First-principles data

GGA-PBEsol run on HfSb2 (Pnnm), (010) surface plane, 18.7 Å film finished: surface formation energy = 0.99 J/m2
r²SCAN run on Ru2CoNi2Al5 (P4mm) finished: formation energy per atom = -0.69 eV atom⁻¹
GGA-PBEsol run on RuNi3Cu2 (P3m1), (11-20) surface plane, 3.8 Å film finished: surface formation energy = 2.50 J/m2
LDA run on Ca2AsH (Cmcm), neutral H interstitial, 32-atom cell, from the pure elements (remark: doubtful: it includes the strain energy of another functional's geometry) finished: E_form = 0.80 eV
HISS run on Ac2S2Te (P-3m1), (11-20) surface plane, 9.7 Å film finished: ionization potential = 5.10 eV
GGA-PBEsol run on TaZn8 (I4/mmm), (100) surface, 16.3 Å film finished: calculated E_g = 0.00 eV
HSE06+D3(BJ) run on YbOBr (P4/nmm), Cl at the Br position (ClBr), 1 in 8 (remark: doubtful; 4f levels left out) finished: calculated largest spacing between adjacent energy levels near the Fermi level = 5.565 eV
MACE-MPA-0 (machine-learned potential) run on In4AlSb5 (F222), Mg substituting for In (site 2 of 2), 1 in 12 finished: energy of substitution = -0.23 eV
optB86b-vdW run on delafossite CuAlO2 (R-3m), In at the Cu position (InCu), 1 in 7 (remark: doubtful: it includes the strain energy of another functional's geometry) finished: energy of substitution = 0.79 eV
LDA run on Hg6SSe5 (P1), I substituting for Se (site 5 of 5), 1 in 10 (remark: doubtful: it includes the strain energy of another functional's geometry) finished: energy of substitution = 0.09 eV
optB88-vdW+U+SOC run on KRbMnF5 (Pmmm) finished: maximum atom-resolved spin moment = 3.829 μB, largest absolute orbital contribution to an atom's magnetic moment = 0.035 μB
GGA-PBEsol run on TiCo3, (0001)-oriented film, about 8 Å thick finished: work function Φ = 4.93 eV
GGA-PBEsol run on Ba2CoN2, (001)-oriented film, about 13 Å thick (on the ordered crystal's own axes), with O for the outermost N finished: mean density of states in a window of roughly ±0.2 eV centred on E_F = 0.202 states/eV per atom, electron spin polarization in an energy window around E_F = -71.20 %, maximum atom-resolved spin moment = 1.451 μB
r²SCAN run on Cs2PdH2 (Pnnm), neutral missing H atom (VH), 30-atom cell finished: mean radial displacement of the defect's first coordination shell (positive outward) = -0.107 Å, maximum host-atom displacement = 0.143 Å
r²SCAN run on MgPt2Zn2Ga2 (R-3m), Ni at the Pt position (NiPt), 1 in 8 finished: unit-cell edge length a = 4.305 Å, unit cell dimension c = 20.48 Å, ⟨d⟩ from the doped site to its 11 NNs = 2.657 Å, change in cell volume per atom = -1.445 %
HISS run on Ca4LaSe5 (I4/mmm) finished: calculated E_g = 0.00 eV
vdW-DF-cx run on CoPt2Ni (R-3m) finished: net magnetization = 0.79 μB/atom
r²SCAN run on CdZn4S2Te3 (Cm), neutral Zn vacancy (site 1 of 4), 30-atom cell, from the pure elements finished: E_form = 2.74 eV
r²SCAN run on Rh3Ni4 (I4/mmm), (001) surface plane, 12.2 Å film finished: average nearest-neighbor distance ⟨d_NN⟩ = 2.513 Å, separation of the film's two opposite outermost atomic planes = 10.38 Å, shortest nearest-neighbor distance = 2.487 Å
HSE run on ReSeTe, As at the Se position (AsSe) (site 1 of 2) in a sheet, 1 in 12 finished: energy of substitution = 1.20 eV
r²SCAN run on ordered Sc0.625In0.375N (R3m) finished: unit-cell edge length a = 3.233 Å, unit cell dimension c = 62.81 Å
GGA-PBEsol run on Zr3PdZn2 (P4/mmm), neutral Zr-on-Zn antisite, 24-atom cell, from the pure elements finished: E_form = 0.83 eV
r²SCAN run on TiPdSi (Pnma), (110) surface plane, 9.7 Å film finished: surface formation energy = 2.21 J/m2
r²SCAN+D3(BJ) run on TaW2Mo4 (I4mm) finished: mean density of states in a window of roughly ±0.2 eV centred on E_F = 0.357 states/eV per atom
HSE12 run on Sc4SiTe3 (P2/c) finished: mean density of states in a window of roughly ±0.4 eV centred on E_F = 0.324 states/eV per atom
GGA-PBEsol run on Cd2HgS2Te (Imm2), neutral missing Cd atom (VCd), 30-atom cell, from the pure elements finished: E_form = 2.79 eV
BEEF-vdW run on CaMg2PAs (P3m1), neutral As interstitial (As(i)), 30-atom cell finished: net magnetic moment of the simulation cell (spin only) = 0.999 μB, maximum atom-resolved spin moment = 0.186 μB
r²SCAN run on Fe2CoB2 (P4/mbm), (101) surface plane, 7.6 Å film finished: mean density of states in a window of roughly ±0.2 eV centred on E_F = 0.546 states/eV per atom, electron spin polarization in an energy window around E_F = -34.82 %, maximum atom-resolved spin moment = 2.893 μB
r²SCAN run on InAl3AsSb3 (Cm) finished: calculated direct band gap = 0.749 eV
r²SCAN run on Ni2AuSn (I4/mmm), (101) surface, 13.2 Å film finished: average nearest-neighbor distance ⟨d_NN⟩ = 2.627 Å, separation of the film's two opposite outermost atomic planes = 11.51 Å, shortest nearest-neighbor distance = 2.549 Å
PBEsol+DMFT run on FeIr2 (P-3m1), (11-20) surface plane, 6.7 Å film finished: largest long-lived d-shell local moment in the paramagnetic state = 2.630 μB, instantaneous d-shell moment (maximum over sites) = 2.852 μB
HSE12s run on Fe2Ni5 (C2/c), (110) surface, 8.0 Å film (remark: doubtful: it includes the strain energy of another functional's geometry) finished: surface formation energy = 1.55 J/m2